Simulation summary

[rev-vdW-DF2] CHOH* → COH* + H* on Ni/Si-terminated NiSi(111) (remark: this method missed its lab check): energy barrier for the surface reaction from the adsorbed initial state = 0.99 eV
[r²SCAN ΔSCF] low-density amorphous InGaZnO4 (5.24 g/cm³), O atom (neighbours Ga at 1.86 Å (which has 3 O), Zn at 1.87 Å (4 O), In at 2.06 Å (6 O); 2.84 Å from the defect) at an O vacancy (charge 0; the missing O was bonded to 1 In, 1 Ga and 1 Zn; nearest metals Ga at 1.4 Å, Zn at 1.8 Å, In at 2.2 Å, Zn at 3.0 Å and In at 3.5 Å) (remark: not checked against measurements; a learned potential made the glass): O 1s BE shift vs. mean O BE of the defect-free film = -0.42 eV
[r²SCAN + dilute-defect thermodynamics with r²SCAN vibrations] Ni2Si (dinickel silicide) [Pnma, #62], point defect Ni(i), (Ni-Ni)_Ni dumbbell interstitial, ~⟨001⟩ orientation (remark: not checked against measurements): log10 of the equilibrium defect concentration per lattice site at 400 °C in the stoichiometric crystal = -22.0, log₁₀ of the thermal-equilibrium defect concentration per lattice site at 400 °C for an 0.2 at.% Ni excess = -20.5, log₁₀ of the thermal-equilibrium defect concentration per lattice site at 400 °C for an 0.2 at.% Si excess = -26.3
[GGA-PBEsol] (101) surface of α-cristobalite SiO2 with 4.9 Q³ silanols/nm², band of the O-H stretch of weakly hydrogen-bonded OH bonded to Si (2 modes per cell) at the reacting site before the step O-H* + HfBr4 → O-HfBr3* + HBr, 1.6 nm² supercell (remark: not checked against measurements; rough, from few k-points): infrared band strength per cell, summed over the two in-plane axes = 1100 km/mol
[r²SCAN+rVV10] Ru(0001) with 6.0 Cl per nm² on its terrace, etch step *RuO3 + *Cl → RuO3Cl(g) (the Ru is an adatom, and takes Cl from the terrace), 1.01 nm² cell (remark: not checked against measurements; the open-shell product is less sure; the product is barely a minimum): ΔE_des of the gaseous product = 4.52 eV
[rev-vdW-DF2//r²SCAN+rVV10] otherwise hydrogen-terminated Si(001) 2x1 surface, reaction SiCl3* + H* → SiCl2* + HCl(g) (elimination from an adsorbed fragment; the group's Cl leaves with the other site's H) at neighbouring atoms of two dimers in one row (Si-SiCl3 and Si-H), surface cell area 2.36 nm² (remark: not checked against measurements; a lower path may exist; the path's product lies well above the lowest): reverse barrier from the adsorbed products = -0.05 eV, effective energy barrier including the desorption step (largest climb from any state to any later state) = 3.33 eV
[transition-state theory on optB88-vdW//r²SCAN+rVV10] Co native oxide surface model: wurtzite CoO(0001), 5.7 OH/nm², all bridging, reaction O-H* + HfCl4 → O-HfCl3* + HCl at a full inhibitor layer of acetic acid (bound by AcOH + OH* → C2H3O2* + H2O; 5.7 per nm²), less one molecule per cell,, 1.40 nm² supercell, gas pressure 10 Pa (remark: not checked against measurements; from a constrained structure, not a true saddle; the products lie above the transition state; this method nearly closes the oxide's gap; with estimated vibrations): base-10 logarithm of the per-site net rate in s⁻¹ at 150 °C, assuming no competing reactions = -1.0, base-10 logarithm of the per-site net rate in s⁻¹ at 250 °C, assuming no competing reactions = 2.2, base-10 logarithm of the per-site net rate in s⁻¹ at 350 °C, assuming no competing reactions = 3.9
[ωB97X-D3(BJ)] the gas-phase oxidative addition Rh(acac)(cod) + SiH2Cl2 → RhH(SiHCl2)(acac)(cod), acac: acetylacetonate, cod: 1,5-cyclooctadiene: charge on the rhodium centre in the product by Hirshfeld partitioning = 0.31 e
[r²SCAN+rVV10] polar o-phase of Hf0.5Zr0.5O2 (Pca2₁), on a (001) polar-phase template at +3% epitaxial strain, in its own energetically favored orientation, one Hf16Zr16O64 quasirandom configuration: cell volume per cation = 34.75 Å3, (σ_xx + σ_yy)/2 with z along the plane normal, tensile positive = 9.2 GPa
[r²SCAN] Ba,Ta-codoped polar orthorhombic ZrO2 (Pca2₁) with 3.12% Ba and 6.25% Ta on the cation sites, zero external stress, one Zr29Ta2BaO64 SQS supercell, one domain, index 1 for the long axis and 3 for the polar axis, pointing along P relative to fluorite (remark: not checked against measurements): piezoelectric coefficient e33 = -1.64 C/m2, piezoelectric coefficient e31 = -2.42 C/m2, piezoelectric coefficient e32 = -1.97 C/m2, piezoelectric coefficient e15 = -0.29 C/m2, piezoelectric coefficient e24 = 0.83 C/m2
[RPBE] W [Im-3m], Ni on W's site (remark: the same calculation in PBEsol missed its lab check): principal value of the isotropic elastic dipole tensor, P (positive = expansive) = -6.8 eV
[HSE06 (relaxed in HSE06)] interstitial H in amorphous In-Ga-Zn-O with an In:Ga:Zn atomic ratio of 1:4:1, mean over sites, Fermi level at the conduction band minimum, against ½H2 (remark: a learned potential made the glass; not checked against measurements): formation energy at charge +1 = -0.26 eV, formation energy E_f of the -1 charge state (-1 state restricted to the hydride) = 0.82 eV